Computed values

tetragonal YBa2Cu3O6 in P4/mmm, C substituting for O (6-fold site), 16.7% C; DFT (PBE); density of electronic states g(E) within roughly 0.4 eV on either side of the Fermi level 0.452 states/eV per atom
trigonal Co2AlSi2 in P-3m1, No. 164, Fe substituting for Al (Fe_{Al}), 1 in 6; DFT (PBE); density of electronic states g(E) within roughly 0.4 eV on either side of the Fermi level 0.374 states/eV per atom; near-E_F spin polarization -7.44 %; total magnetic moment per cell 3.502 μB; largest on-site spin moment 2.642 μB
HfOs in R-3m, Zr substituting for Hf, under +2% of biaxial strain in the (111) plane, 1 in 16; AM05; density of electronic states g(E) within roughly 0.4 eV on either side of the Fermi level 0.166 states/eV per atom
tetragonal HgIn2 in I4/mmm, No. 139; DFT (PBEsol); density of electronic states g(E) within roughly 0.4 eV on either side of the Fermi level 0.433 states/eV per atom
trigonal NbW3S4Se4 in P3m1, No. 156, neutral vacant Se site (Vac_{Se}) (site 3 of 4), 36-atom cell; DFT (PBE); density of electronic states g(E) within roughly 0.4 eV on either side of the Fermi level 0.218 states/eV per atom
MoSi4C5 in P3m1, neutral Si vacancy (site 1 of 4), 40-atom cell; GFN1-xTB (tight binding) (remark: doubtful: the average over energy may be far from the value at the Fermi level itself, and can even change the other way); density of electronic states g(E) within roughly 0.4 eV on either side of the Fermi level 0.279 states/eV per atom
orthorhombic Ag3In in Cmmm, No. 65, under +0.5% of biaxial strain in the (110) plane; PW91; density of electronic states g(E) within roughly 0.4 eV on either side of the Fermi level 0.293 states/eV per atom
B2 AlNi in Pm-3m, Ga substituting for Al, 1 in 16; AM05; density of electronic states g(E) within roughly 0.4 eV on either side of the Fermi level 0.446 states/eV per atom
ZrTiSi2 in Pmc21, neutral Ti-on-Zr antisite, 32-atom cell; DFT (PBE); density of electronic states g(E) within roughly 0.4 eV on either side of the Fermi level 0.381 states/eV per atom
monoclinic Pt8Ge3Si5 in Cm, No. 8, As substituting for Si (As_{Si}) (next to 6 Pt and 2 Si), 20% As; r2SCAN meta-GGA; density of electronic states g(E) within roughly 0.4 eV on either side of the Fermi level 0.286 states/eV per atom
B2 ZrRu in Pm-3m, W substituting for Zr, 1 in 16; DFT (PBEsol); density of electronic states g(E) within roughly 0.4 eV on either side of the Fermi level 0.471 states/eV per atom
trigonal SnGeSi in P3m1, No. 156; DFT-LDA; density of electronic states g(E) within roughly 0.4 eV on either side of the Fermi level 0.092 states/eV per atom
trigonal WCrAl10 in P312, No. 149; r2SCAN meta-GGA; density of electronic states g(E) within roughly 0.4 eV on either side of the Fermi level 0.223 states/eV per atom
VCoSb in F-43m, neutral Sb vacancy, 24-atom cell; DFT (PBEsol) (remark: doubtful); density of electronic states g(E) within roughly 0.4 eV on either side of the Fermi level 0.737 states/eV per atom; near-E_F spin polarization 40.93 %
orthorhombic WMoSi4 in Cmmm, No. 65, neutral vacant Si site (Vac_{Si}) (next to 2 Mo, 5 Si and 3 W), 36-atom cell; DFT (PBEsol); density of electronic states g(E) within roughly 0.4 eV on either side of the Fermi level 0.327 states/eV per atom
KCo2In9 in P6/mmm; r2SCAN meta-GGA; density of electronic states g(E) within roughly 0.4 eV on either side of the Fermi level 0.291 states/eV per atom
rhombohedral Zr2CN in R-3m, No. 166; r2SCAN meta-GGA; density of electronic states g(E) within roughly 0.4 eV on either side of the Fermi level 0.237 states/eV per atom
tetragonal Hf2CN in P4/mmm, No. 123, neutral vacant Hf site (Vac_{Hf}) (next to 2 C and 4 N), 32-atom cell; DFT (PBE); density of electronic states g(E) within roughly 0.4 eV on either side of the Fermi level 0.173 states/eV per atom
hexagonal dimanganese phosphide (Mn2P) in P-62m, No. 189, As substituting for P (As_{P}) (site 2 of 2), 16.7% As; DFT (PBE); density of electronic states g(E) within roughly 0.4 eV on either side of the Fermi level 0.896 states/eV per atom; near-E_F spin polarization 25.17 %; total magnetic moment per cell 21.2 μB; largest on-site spin moment 2.879 μB
tetragonal CuCr2Se4 in I41/amd, No. 141, In substituting for Cu (In_{Cu}), 1 in 4; DFT (PBE); density of electronic states g(E) within roughly 0.4 eV on either side of the Fermi level 0.259 states/eV per atom; near-E_F spin polarization 71.11 %; total magnetic moment per cell 22.14 μB; largest on-site spin moment 2.924 μB
trigonal Si2CGe in P3m1, No. 156, N substituting for C (N_{C}) (site 3 of 4), 1 in 12; rev-vdW-DF2; density of electronic states g(E) within roughly 0.4 eV on either side of the Fermi level 0.175 states/eV per atom
1T-titanium disulphide in P-3m1, No. 164, under +1.5% of biaxial strain in the (0001) plane; vdW-DF-cx; density of electronic states g(E) within roughly 0.4 eV on either side of the Fermi level 0.203 states/eV per atom
rhombohedral TiNbC2 in R-3m, No. 166; DFT (PBEsol); density of electronic states g(E) within roughly 0.4 eV on either side of the Fermi level 0.311 states/eV per atom
Hf3ZrN4 in Cmmm, neutral Hf-on-Zr antisite, under +0.75% of biaxial strain in the (001) plane ({110} on the underlying cubic axes), 32-atom cell; DFT (PBE); density of electronic states g(E) within roughly 0.4 eV on either side of the Fermi level 0.293 states/eV per atom